Computed values

Within r²SCAN+rVV10, Ni(EtCp)2 adsorbed on α-cristobalite SiO2(101) with 4.9 single silanols per nm² (coverage 0.61 per nm², intact) (remark: this method missed its lab check) is found to have an adsorption energy (negative if bound) of -0.92 eV.